Simulation summary

| formula | space group | theory | volume [Å³/atom] |
|---|---|---|---|
| AuSnTe | P3m1 | r2SCAN+rVV10 | 25.2 |
| Mn₂₁Ta₂C₆ | Fmm2 | DFT-r2SCAN | 10.8 |
| CdRb₂Cs₂P₂ | R3̄m | r2SCAN+rVV10 | 41.8 |
| CuTlF₅ | C2/c | DFT-r2SCAN | 14.4 |